Simulation summary

r2SCAN+rVV10 predicts that sodium iron fluoride (Na2FeF4) in Cm has a heat of formation of -2.7 eV atom⁻¹. r2SCAN gives Au3Cd in I4/mmm a heat of formation of -0.2 eV atom⁻¹. r2SCAN+U predicts that sodium nickel manganese oxide (Na3Ni3MnO8) in C2/m has a heat of formation of -1.5 eV atom⁻¹. r2SCANh gives BiBa2SbO6 in R-3 a heat of formation of -2.2 eV atom⁻¹.